AlN(10-10), with one OH on each top Al and one H on each top N, C atom (bonded to 3 H and In; one of 3 alike) of intact adsorbed InMe3, coverage 1.08 per nm²
functional: PBEsol ΔSCF on r²SCAN+rVV10 geometries
remark: its lab check passed, but had no case like this; the surface is metastable, as it has a lower form
C 1s core ionization energy (relative to the vacuum level of the surface with no adsorbate, calibrated using one experimental peak): 287.94 eV

anatase TiO₂, (Al_Ti–Y_Ti) defect complex, charge -1, spin 1/2, about Cs symmetry, nucleus: Ti with 6 O at 1.83 to 2.16 Å, 2.16 Å from the atom with the most spin
functional: PBEsol on HSE06 geometries
remark: this charge is never the stable one
⁴⁷Ti isotropic hyperfine coupling constant: 2.36 MHz
⁴⁷Ti anisotropic hyperfine coupling b (A∥ = a + 2b): -0.09 MHz
nuclear quadrupole coupling constant CQ of ⁴⁷Ti: 29.5 MHz
spin density integrated over the atom's Voronoi cell: -0.018 electrons

SiH₂CH₃ adsorbed on the mixed cobalt/silicon-terminated (100) face of CoSi already covered with 8.5 chlorine atoms per square nanometer, periodic surface cell of 1.17 square nanometres
functional: rev-vdW-DF2
remark: this method missed its lab check on clean surfaces; the surface itself rearranges; the layer rearranges into a higher form than its reference, and a lower one may exist
reaction energy to form it from the gases CH₄, SiH₄ and H₂: 0.32 eV
change in adsorbate binding energy from the clean surface (positive = weakened, negative = strengthened): 1.34 eV

baddeleyite-type HfO₂, (Si_Hf–Nᵢ) defect complex, charge +2, spin 1/2, about C1 symmetry, nucleus: N with 2 O at 1.30 to 1.32 Å and 1 Si at 1.78 Å, part of the defect and with the most spin
functional: HSE06
¹⁴N A-tensor eigenvalue of smallest magnitude: 2.74 MHz
¹⁴N HFC principal value Aii (second largest in magnitude): 3.18 MHz
principal ¹⁴N hyperfine coupling constant of largest magnitude: 115 MHz
core contribution to A_iso(¹⁴N): -37.2 MHz

CH₂CO* → CH₂C* + O* on the Ni/Si-terminated NiSi(010) surface (lattice parameters b < a < c)
functional: r²SCAN+rVV10//rev-vdW-DF2
remark: the same calculation in rev-vdW-DF2 missed its lab check
Ea from the adsorbed reactant: 1.64 eV
energy of the activated complex relative to the reactant in the gas phase: -1.31 eV

Ge-Si bond breaking by OH⁻(aq) in SiGe modeled as a GeH₂(SiH₃)-SiH₃ cluster, reactants plus 4 explicit H2O, etchant conc. 1 M, direct non-adduct route
functional: ωB97M-V/SMD//B3LYP-D4
remark: this method missed its lab check
electronic energy of the reactant complex relative to the isolated reactants: -25.2 kJ/mol
electronic energy of intermediate IM (target bond cleaved, entering group bonded to the central atom) measured from the separated-reactant limit: 52.5 kJ/mol
ΔE_elec of the H-transfer transition state TS2 vs. separated reactants: 76.9 kJ/mol
E_elec(PC) rel. to isolated reactants: -21.9 kJ/mol

In-Ga-Zn oxide (amorphous, 5:1:3 metal atomic ratio), O atom (bonded to 2 In and 1 Zn; to 2 In and 2 Zn without the defect; 2.33 Å from the defect) at an O vacancy holding one H (charge -1; as H on metal; the missing O was bonded to 4 In; nearest metals In at 1.7 Å, In at 1.8 Å, In at 2.2 Å, In at 2.4 Å and Zn at 3.2 Å)
functional: HSE06 on r²SCAN geometries
remark: such values missed their lab check; a learned potential made the glass; it may ionize in a larger cell; metals trap two of the electrons, and in HSE06 such forms are almost never as stable as charge +1
¹⁷O QCC (C_Q): 4.88 MHz

substitutional chlorine impurity (Cl_O) in amorphous In-Ga-Zn-O of composition In:Ga:Zn = 1:4:1, on a fourfold-coordinated O site with Ga (1.85, 1.90, 2.13 Å) and Zn (2.20 Å) neighbors in the pristine host
functional: DD-PBE0
remark: a learned potential made the glass; not checked against measurements; one site in one model
energy change on filling the oxygen vacancy from ½Cl₂ (charge 0 before and +1 after, Fermi level at the conduction band edge, negative if favourable): -0.46 eV
energy change on filling the oxygen vacancy from ½Cl₂ (charge +2 before and +1 after, Fermi level at the conduction band edge, negative if favourable): -1.58 eV